{"compound": "Mg3Ca intermetallic", "space_group": "#221", "system": "keeping the Mg3Y lattice", "method": "LDA", "remark": "doubtful", "average Fermi velocity [10⁵ m/s]": 6.967}
{"compound": "BGaP2", "space_group": "#115", "system": "+2.4% (110) biaxial strain", "method": "WC", "strain energy [meV atom⁻¹]": 11.67, "mean in-plane normal stress in the tension-positive convention [GPa]": 4.844}
{"compound": "Al4As3BSb2", "space_group": "#160", "method": "HSE06", "calculated E_gap [eV]": 0.0}
{"compound": "NbNiCuAl intermetallic", "space_group": "#216", "method": "HSE06", "remark": "doubtful: it includes the strain energy of another functional's geometry", "E_f [eV atom⁻¹]": -0.3}
{"compound": "Cd3I3P", "space_group": "#6", "method": "TASK", "calculated E_gap [eV]": 2.7}
{"compound": "nickel diselenide (NiSe2)", "space_group": "#164", "method": "rVV10", "lowest ω_opt(Γ) (< 0 if imaginary) [cm-1]": 116.1}
{"compound": "F4SSe3Zn4", "space_group": "#1", "method": "r²SCAN+D3(BJ)", "remark": "doubtful: it includes the strain energy of another functional's geometry", "E_f [eV atom⁻¹]": -1.4}
{"compound": "V2AuCu", "space_group": "P4mm", "method": "r²SCAN", "density of states within about 0.2 eV of the Fermi energy [states/eV per atom]": 1.145, "average Fermi velocity [10⁵ m/s]": 2.460, "direction-averaged Drude plasma frequency [eV]": 4.397, "unscreened plasma energy in the basal plane [eV]": 4.711, "intraband plasma frequency ω_p (E ∥ c) [eV]": 3.690, "direction-averaged ρλ [10⁻¹⁶ Ω m²]": 8.231}
{"compound": "VMnIn intermetallic", "space_group": "#107", "method": "LDA", "lowest ω_opt(Γ) (< 0 if imaginary) [cm-1]": 155.2}
{"compound": "PtRh2Ga intermetallic", "space_group": "#65", "method": "PET-MAD-S 1.6 (machine-learned potential)", "lowest ω_opt(Γ) (< 0 if imaginary) [cm-1]": -26.51}
{"compound": "lithium magnesium zinc hydride Li2MgZnH6", "space_group": "#146", "method": "r²SCAN+D4", "direction-averaged optical dielectric constant": 4.347, "n_avg (long-wavelength limit, mean over directions)": 2.085, "double refraction (n_e − n_o)": 0.030}
{"compound": "AuCu I", "system": "-2% axial strain in the [100] direction", "method": "EAM (force field)", "lowest ω_opt(Γ) (< 0 if imaginary) [cm-1]": 141.8}
{"compound": "Ti2AgB2", "space_group": "Cmmm", "method": "r²SCAN", "average volume per atom [Å^3/atom]": 12}
{"compound": "calcium gold silicide CaAuSi", "space_group": "#51", "method": "r²SCAN", "room-temperature resistivity [micro-ohm cm]": 17}
{"compound": "Zr4P2Se3S", "space_group": "Pm", "system": "-0.75% uniaxial strain along [100]", "method": "r²SCAN+D3(BJ)", "remark": "without LO-TO splitting", "top zone-centre optical mode [cm-1]": 384}
{"compound": "BiCu2LaO2Se2", "space_group": "#99", "system": "(100) in-plane biaxial strain of +1.5%, no out-of-plane cell relaxation", "method": "HSE06", "calculated direct band gap [eV]": 0.863, "strain energy [meV atom⁻¹]": 4.370, "mean in-plane normal stress in the tension-positive convention [GPa]": 2.531}
{"compound": "Ag2GeHgS4", "space_group": "#121", "system": "-3% (001) biaxial strain", "method": "GGA-PBEsol", "lowest ω_opt(Γ) (< 0 if imaginary) [cm-1]": 24.59}
{"compound": "HSY", "space_group": "#187", "system": "-1.6% (11-20) biaxial strain", "method": "r²SCAN", "lattice constant a [Å]": 3.706, "unit-cell edge length c [Å]": 3.687, "density [g/cm^3]": 4.565, "avg. NN distance r_NN [Å]": 2.360, "minimum distance from S to its nearest neighbors [Å]": 2.808, "largest S–ligand distance in the first coordination shell [Å]": 2.847}
{"compound": "zircon-type lutetium orthovanadate", "method": "HSE06", "calculated direct band gap [eV]": 4.445, "expt.": "band gap 3.8 eV (single crystal)"}
{"compound": "potassium sodium calcium fluoride K2NaCaF6", "space_group": "#225", "system": "external pressure of 6 GPa", "method": "GGA-PBEsol", "remark": "without LO-TO splitting", "top zone-centre optical mode [cm-1]": 515}
{"compound": "Ag2ZnGa intermetallic", "space_group": "#69", "method": "HSE06", "density of states within about 0.4 eV of the Fermi energy [states/eV per atom]": 0.240, "maximum phonon frequency at Γ (simulation cell) [cm-1]": 169.2}
{"compound": "RbNaCdTe2", "space_group": "I-4m2", "method": "HSE06", "average volume per atom [Å^3/atom]": 35}
{"compound": "Ir7Cd", "space_group": "Fm-3m", "method": "SOGGA", "average volume per atom [Å^3/atom]": 14}
{"compound": "B5CZr6", "space_group": "#123", "system": "keeping the Zr6CN5 lattice", "method": "r²SCAN", "avg. NN distance r_NN [Å]": 2.282, "mean distance d_avg of the 6 nearest atoms from the B site [Å]": 2.309}